Calculated properties

We ran LDA on the (110) facet of monoclinic Pb3S2Br2 (C2/m, No. 12) (8.0 Å thick film) and found that its VBM depth below vacuum is 5.83 eV.
We ran vdW-DF-C09 on neutral antisite Se on the Te sublattice (next to 2 Mo and 1 W) in a sheet of WMo2Se3Te3 (periodic cell with 27 atoms) (remark: doubtful) and found that its VBM depth below vacuum is 5.10 eV.